Simulation summary

Formula & Symmetry & Case & Method & Work function [eV] \\
\hline
orthorhombic NiPtSi$_{2}$ & No. 26 & (010) slab, 17.6 Å slab & PBE & 4.70 \\
tetragonal CaLi$_{2}$Si & No. 123 & (110) slab, 10.0 Å slab & PW91 & 3.23 \\